Simulation summary

crystal  case  method  remark  shortest W_ads–H_surf bond distance [Å]  largest change in W-Cl bond length on adsorption [Å]  largest change in W-O bond length on adsorption [Å]
WOCl4 adsorption complex on Si0.5Ge0.5(100)-(2x1) at an hydrogen coverage of one atom per dimer atom  molecular adsorption, coverage 0.82 nm⁻²  r2SCAN+rVV10  the gap nearly closes, so it's sensitive to the cell and method; one random arrangement of the alloy  2.18  0.022  0.004